Computed values

SevenNet-l3i5 (machine-learned potential) predicts that V_Rh⁰ (site 4 of 4) in Sc2TaRh9 (space group P4/mmm, No. 123) (48-atom cell, from the pure elements) has a formation energy of 1.76 eV. EAM (force field) predicts that TaTiCo4Al10 (space group C2/m, No. 12) (remark: doubtful: the cell and its end members may not have kept one structure) has an enthalpy of mixing ΔH_mix from the P2/m end members TiCo2Al5 and TaCo2Al5 of -2.854 meV atom⁻¹. HSE06 gives V_O⁰ (next to 3 Mg and 1 Ti) in Mg4TiSiO8 (space group C2/m, No. 12) (28-atom cell) a calculated largest gap near E_F of 2.783 eV and a calculated occupied-unoccupied gap of 1.110 eV. HSE06 predicts that the (11-20) surface plane of IrO3 (space group R-3c, No. 167) (12.0 Å film) (remark: doubtful: it includes the strain energy of another functional's geometry) has a γ_surf of 0.59 J m-2. PBEsol gives Ba2Au (space group I4/mcm, No. 140) a mean density of states in a window of roughly ±0.4 eV centred on E_F of 1.017 states/eV per atom. HSE06 gives the (110) surface plane of Y2Sc3 (space group I4/mmm, No. 139) (9.5 Å film) a calculated energy band gap of 0.00 eV. AM05+SOC predicts that La6CoSn2 (space group P-62m, No. 189) has a calculated energy band gap of 0.00 eV. PET-MAD-S 1.6 (machine-learned potential) gives CsAlTe2 (space group C2/c, No. 15) a heat of formation of -1.03 eV/atom. r²SCAN predicts that Rb6Tl3As2P (space group C2, No. 5) has a polycrystalline transverse sound velocity of 1.240 km s⁻¹ and a Debye temperature derived from elastic moduli of 121.3 K. r²SCAN gives the (010) surface plane of Mo2Si3C5 (space group Imm2, No. 44) (7.6 Å film) a mean density of states in a window of roughly ±0.2 eV centred on E_F of 0.276 states/eV per atom. PBEsol predicts that a thin (110)-oriented layer of LaAlGe (about 8 Å thick) has a vacuum work function of 3.63 eV. mBJ gives Y substituting for Ca in RbCaH3 (space group Pm-3m) (25% Y) (remark: doubtful: the moment doesn't fit the electron count, so bands are partly filled on this k-mesh) a net spin magnetic moment per cell of 0.783 μB and a maximum local spin moment of 0.345 μB. r²SCAN gives Pb_In in In2GeSiO7 (space group Cm, No. 8) (1 in 6) a lattice constant a of 6.751 Å, a unit-cell parameter b of 8.776 Å, a c of 4.820 Å, a ⟨d_NN⟩ (dopant site, 6-fold coordination) of 2.377 Å and a relative variation of the volume per atom of 1.835 %. HSE06 gives Pt substituting for Pd (next to 8 Pd and 4 Sn) in Pd2AgSn (space group P4/mmm) (1 in 16) (remark: doubtful: it includes the strain energy of another functional's geometry) a substitutional energy of 0.15 eV. rev-vdW-DF2 gives SrCu2Sn (space group P63/mmc, No. 194) an atomic volume of 23.2 Å³/atom. PBEsol gives VCrMnSi (space group F-43m, No. 216) an atomic volume of 11.4 Å³/atom. BEEF-vdW predicts that V_Ir⁰ (13-fold site) in Ti5MnIr6 (space group Immm, No. 71) (24-atom cell) has a mean density of states in a window of roughly ±0.4 eV centred on E_F of 0.679 states/eV per atom, a spin polarization around the Fermi energy of -9.07 %, a net spin magnetic moment per cell of 2.366 μB and a maximum local spin moment of 2.053 μB. HSE06 gives Gd_Y in AlB2-type YSi2 (1 in 8) a mean density of states in a window of roughly ±0.4 eV centred on E_F of 0.462 states/eV per atom, a spin polarization around the Fermi energy of 0.15 %, a net spin magnetic moment per cell of 7.097 μB and a maximum local spin moment of 7.138 μB. SevenNet-0 (machine-learned potential) gives ScTiHf2Pd12 (space group I4/mmm) an atomic volume of 15.9 Å³/atom. SevenNet-0+D3(BJ) (machine-learned potential) gives MgSn7O8 (space group Amm2, No. 38) a heat of formation of -1.50 eV/atom. r²SCAN gives Ba6Pd2Zn (space group P-31m) a calculated energy band gap of 0.00 eV. PET-OMat-S (machine-learned potential) gives CoAgAl2 (space group I-4m2, No. 119) an atomic volume of 14.1 Å³/atom. TPSSh predicts that S_Pd⁰ in UPd2S4 (space group C2/c, No. 15) (28-atom cell) has a calculated largest gap near E_F of 0.657 eV, a calculated occupied-unoccupied gap of 0.657 eV, a net spin magnetic moment per cell of 8 μB and a maximum local spin moment of 2.004 μB. r²SCAN+D3(BJ) gives Sc4RhCu2Ga (space group R-3m, No. 166) an atomic volume of 17.0 Å³/atom.